First-principles data

When monoclinic TiO(SeO4) (P21/c) is calculated with DFT-r2SCAN, the mean atomic volume is 13.3 Å³ per atom. When trigonal LiGeAsTe3 (P3m1) is calculated with DFT-HSE06, the calculated smallest direct band-gap energy E_g,dir is 1.00 eV. When rhombohedral Sc2B3H (R-3m) is calculated with DFT-r2SCAN, the mass per unit volume is 3.52 g/cm³, the energy relative to competing phases is 30 meV/atom, the E_coh per atom is 5.66 eV per atom and the electronic DOS g(E_F) is 0.28 per eV per atom. When alpha-Ca(BH4)2 (Fddd) is calculated with DFT-HSE06, the calculated energy gap is 6.29 eV. We ran DFT-r2SCAN on half-Heusler LiMgSb (F-43m) and found that its ε_s is 24.5. We ran DFT-HSE06 on monoclinic InSeF (C2/m) and found that its calculated smallest direct band-gap energy E_g,dir is 2.24 eV. When monoclinic CsSnF5 (cesium tin fluoride) (Cm) is calculated with DFT-r2SCAN, the mass per unit volume is 4.99 g/cm³. When Ba3Zr2S7 (I4/mmm) is calculated with r2SCAN+rVV10, the frequency of the lowest-lying optical mode is 37 cm^-1 and the highest optical phonon frequency for q → 0 including the nonanalytic term is 433 cm^-1. We ran r2SCAN, from the optical spectrum on tetragonal Pt3CuAl8 intermetallic (P4/mmm) and found that its Drude plasma frequency is 7.24 eV. When tetragonal MgZrNi2Bi2 intermetallic (I-42d) is calculated with r2SCAN+rVV10, the electron effective mass is 0.75 m_e. We ran r2SCAN, of the electrons alone on orthorhombic NbO2Cl (Pnma) and found that its birefringence magnitude is 0.084 and its refr. index is 1.990. We ran DFT (LDA) on trigonal HfMo3N4 (hafnium molybdenum nitride) (P-3m1) and found that its TD-DFT reflectivity R at λ = 58.4 nm is 23.8 %, its TD-DFT reflectivity R at λ = 30.4 nm is 3.33 %, its absorption length at 58.4 nm (TDDFT) is 5.4 nm and its absorption length at 30.4 nm (TDDFT) is 6.4 nm. We ran r2SCAN+rVV10 on hexagonal LaAu3 intermetallic (P63/mmc) and found that its ΔE_f is -0.71 eV per atom. When hexagonal Li2NiN (lithium nickel nitride) (P6/mmm) is calculated with DFT-PBEsol, the ΔE_f is -0.38 eV per atom. When Nb6PtCd (Pm-3) is calculated with DFT-r2SCAN, the mass per unit volume is 10.09 g/cm³, the E_coh per atom is 5.83 eV per atom and the electronic DOS g(E_F) is 1.26 per eV per atom. When rhombohedral ZrPI (R-3m) is calculated with DFT-HSE06, the calculated smallest direct band-gap energy E_g,dir is 1.06 eV.